{"formula": "Br5Cl3Pb4", "sg": "Pm", "xc": "HSE", "computed band-gap energy [eV]": 4.25}
{"formula": "Cs2FeNiO4", "sg": "P-1", "xc": "r²SCAN+U", "crystallographic density Dx [g/cm3]": 5.21, "formation energy with respect to competing phases [meV per atom]": 189}
{"formula": "B2Li2Mn3O7", "sg": "Cc", "xc": "r²SCAN", "formation energy [eV per atom]": -2.25}
{"formula": "F7Fe2K", "sg": "I4/mmm", "xc": "r²SCAN+U fit to orders", "magnon bandwidth from energy mapping [meV]": 34, "Curie–Weiss temperature ΘCW from exchange parameters fitted to magnetic orderings [K]": -346, "magnon velocity from energy mapping [km s⁻¹]": 13.9, "mean-field T_N from exchange constants fitted to magnetic orderings [K]": 330}
{"formula": "Mg3OsH6", "sg": "P63/mmc", "xc": "HSE", "computed direct band gap [eV]": 1.48}
{"formula": "Ga3GePt8", "sg": "Pm", "xc": "r²SCAN", "atomic volume [Å3/atom]": 15.0}
{"formula": "chalcopyrite GaLiSe2", "case": "gap: HSE06, wavelength: 589, thickness: 500", "xc": "r²SCAN", "computed Kane energy at the minimum direct band gap [eV]": 3.25}
{"formula": "bcc As", "xc": "r²SCAN+rVV10", "total magnetic moment per atom [μ_B/atom]": 0.00}
{"formula": "Ba2CuLiN2", "sg": "P42/mnm", "xc": "r²SCAN", "incompressibility [GPa]": 57}
{"formula": "Fe2LaO6Sr", "sg": "C2/m", "xc": "r²SCAN+U", "remark": "the magnetic order is undecided", "total magnetic moment per atom [μ_B/atom]": 0.40}
{"formula": "LaYCo6Ni4", "sg": "P6/mmm", "xc": "r²SCAN", "formation energy [eV per atom]": -0.09}
{"formula": "RbNiCrCl6", "sg": "R3", "xc": "r²SCAN+rVV10", "crystallographic density Dx [g/cm3]": 3.23, "formation energy with respect to competing phases [meV per atom]": 172, "atomisation energy per atom [eV per atom]": 3.39}